HSE06//r2SCAN+rVV10 predicts that α-quartz SiO$_{2}$(0001), F coverage 9.7 nm⁻², following replacement of 2.1 O nm⁻² with 2 F per replaced O (1.44 nm² cell) has a HOMO level of the slab's upper half relative to vacuum of -10.55 eV and a vacuum-referenced CBM projected on the upper half of the slab of -1.88 eV. HSE06//r2SCAN+rVV10 gives initially bare 4H-SiC(11-20), after adsorbing 3.7 S per nm² (1.07 nm² cell) (remark: r2SCAN+rVV10 missed its lab check on level shifts) a HOMO level of the slab's upper half relative to vacuum of -5.95 eV and a vacuum-referenced CBM projected on the upper half of the slab of -3.69 eV.